First-principles data

- YMo3O6 (space group Ia-3): r2SCAN+U noncollinear stabilization energy relative to the most stable collinear configuration 0.8 meV per magnetic atom, energy gain of noncollinear order at fixed geometry 2.1 meV per magnetic atom, noncoplanar stabilization energy relative to the most stable coplanar or collinear spin configuration 0.4 meV per magnetic atom, stabilization energy of the most stable spin configuration found, collinear or not, relative to the trial's own configuration 0.8 meV per magnetic atom, angle between the closest noncollinear magnetic moments 120 °, resultant moment per magnetic site with spin orientations relaxed 0.00 Bohr magnetons
- MgMn3Al2Ge2 (space group P-4m2): DFT (r2SCAN) noncollinear stabilization energy relative to the most stable collinear configuration 27.4 meV per magnetic atom, energy gain of noncollinear order at fixed geometry 24.5 meV per magnetic atom, noncoplanar stabilization energy relative to the most stable coplanar or collinear spin configuration 0.0 meV per magnetic atom, stabilization energy of the most stable spin configuration found, collinear or not, relative to the trial's own configuration 27.4 meV per magnetic atom, angle between the closest noncollinear magnetic moments 101 °, resultant moment per magnetic site with spin orientations relaxed 1.97 Bohr magnetons